Computed values

compound, case, functional, remark, result
pristine Mo(110), "MoO2Cl2 adsorbed on a full inhibitor layer of trichloro(propyl)silane (bound by Si(nPr)Cl3 → SiC3H7* + 3 Cl*; 2.0 per nm²), lateral cell area 1.54 nm², under 10 Pa of gas", transition-state theory on rev-vdW-DF2//r2SCAN+rVV10, not checked against measurements; it binds more strongly between the inhibitors; rates may be too high at low temperature; with estimated vibrations, "log10 of the equilibrium fractional coverage by the intact molecule, ignoring reactions (400 °C) -9.5"
bare TiN(100), "bis(cyclopentadienyl)ruthenium adsorbed on a full inhibitor layer of 3-hexyne (bound by hexyne → C6H9* + ½ H2; 2.8 per nm²), 1.78 nm² cell, gas at 10 Pa", transition-state theory on r2SCAN+rVV10, not checked against measurements; its electronic state is in doubt; with estimated vibrations, "log10 of the equilibrium fractional coverage by the intact molecule, ignoring reactions (250 °C) -6.8"
methylated amorphous SiO2 with 2.8 × 10¹⁴ Si-CH3/cm² and 1.4 × 10¹⁴ OH/cm² (SiOCH model), "(ethylcyclopentadienyl)(pyrrolyl)ruthenium adsorbed, lateral cell area 1.45 nm², under 10 Pa of gas", transition-state theory on HSE06-D3(BJ)//r2SCAN+rVV10, not checked against measurements; one patch of a glass that a learned potential made; the slab may have a lower form, "log10 of the equilibrium fractional coverage by the intact molecule, ignoring reactions (250 °C) -3.7"
OH-terminated amorphous TiO2 (4.1 OH nm⁻²), "bis(ethylcyclopentadienyl)ruthenium adsorbed on a full inhibitor layer of trimethoxy(propyl)silane (bound by Si(nPr)(OMe)3 + H* → SiC5H13O2* + CH4O; 2.0 per nm²), less one molecule per cell,, lateral cell area 1.46 nm², under 10 Pa of gas", transition-state theory on HSE06-D3(BJ)//r2SCAN+rVV10, not checked against measurements; one patch of a glass that a learned potential made; with estimated vibrations, "log10 of the equilibrium fractional coverage by the intact molecule, ignoring reactions (250 °C) -4.6"
pristine Ru(0001), "Hf(NO3)4 adsorbed on a full inhibitor layer of acetic acid (bound by AcOH → C2H3O2* + ½ H2; 7.6 per nm²), less one molecule per cell,, lateral cell area 1.57 nm², under 10 Pa of gas", transition-state theory on optB88-vdW//r2SCAN+rVV10, "not checked against measurements; the adsorbed precursor has a lower state, perhaps behind a barrier; the adsorbed precursor is ionized, so this holds only at about one per cell; with estimated vibrations", "log10 of the equilibrium fractional coverage by the intact molecule, ignoring reactions (250 °C) -4.9"
OH-terminated amorphous Al2O3 (7.2 OH nm⁻²), "MoOF4 adsorbed on a full inhibitor layer of aniline (bound by aniline + OH* → C6H6N* + H2O; 4.5 per nm²), lateral cell area 1.11 nm², under 10 Pa of gas", transition-state theory on r2SCAN+rVV10, not checked against measurements; one patch of a glass that a learned potential made; the slab has a lower form; with estimated vibrations, "log10 of the equilibrium fractional coverage by the intact molecule, ignoring reactions (400 °C) -9.3"
β-Si3N4(0001) with 6.0 OH and 6.0 NH per nm², "bis(dimethylamino)dimethylsilane adsorbed, 1.50 nm² cell, gas at 10 Pa", transition-state theory on optB88-vdW//r2SCAN+rVV10, not checked against measurements; the slab has a lower form, "log10 of the equilibrium fractional coverage by the intact molecule, ignoring reactions (250 °C) -3.7"
bare W(110), "tetrakis(tert-butoxo)hafnium adsorbed on a full inhibitor layer of acetylacetone (enol) (bound by Hacac → C5H7O2* + ½ H2; 2.7 per nm²), less one molecule per cell,, 1.48 nm² cell, gas at 10 Pa", transition-state theory on rev-vdW-DF2//r2SCAN+rVV10, not checked against measurements; its electronic state is in doubt; with estimated vibrations, "log10 of the equilibrium fractional coverage by the intact molecule, ignoring reactions (250 °C) -9.5"
pristine Cu(111), "tetrakis(dimethylamido)hafnium adsorbed on a full inhibitor layer of 1-hexyne (bound by BuCCH → C6H9* + ½ H2; 6.1 per nm²), lateral cell area 1.48 nm², under 10 Pa of gas", transition-state theory on r2SCAN+rVV10, not checked against measurements; with estimated vibrations, "log10 of the equilibrium fractional coverage by the intact molecule, ignoring reactions (250 °C) -11.6"
"OH-covered Cu2O(100) (5.6 bridging OH per nm²), a model for native Cu oxide", "tetrakis(dimethylamido)hafnium adsorbed on a full inhibitor layer of acetic acid (bound by AcOH + OH* → C2H3O2* + H2O; 5.6 per nm²), lateral cell area 1.43 nm², under 10 Pa of gas", transition-state theory on HSE06-D3(BJ)//r2SCAN+rVV10, not checked against measurements; with estimated vibrations, "log10 of the equilibrium fractional coverage by the intact molecule, ignoring reactions (250 °C) -17.0"
OH-terminated amorphous Ta2O5 (4.7 OH nm⁻²), "tetrakis(dimethylamido)hafnium adsorbed on a full inhibitor layer of acetylacetone (enol) (bound by Hacac + OH* → C5H7O2* + H2O; 3.1 per nm²), less one molecule per cell,, lateral cell area 1.27 nm², under 10 Pa of gas", transition-state theory on ωB97M-V//r2SCAN+rVV10, not checked against measurements; one patch of a glass that a learned potential made; the slab has a lower form; with estimated vibrations, "log10 of the equilibrium fractional coverage by the intact molecule, ignoring reactions (250 °C) -13.6"
OH-terminated amorphous HfO2 (6.7 OH nm⁻²), "dichlorobis(cyclopentadienyl)hafnium adsorbed on a full inhibitor layer of butanethiol (bound by BuSH + OH* → C4H9S* + H2O; 3.3 per nm²), lateral cell area 1.19 nm², under 10 Pa of gas", transition-state theory on optB88-vdW//r2SCAN+rVV10, not checked against measurements; one patch of a glass that a learned potential made; with estimated vibrations, "log10 of the equilibrium fractional coverage by the intact molecule, ignoring reactions (250 °C) -4.8"